HSE06 hybrid DFT predicts that Nb11Cr in Cmmm has a calculated band gap of 0.00 eV.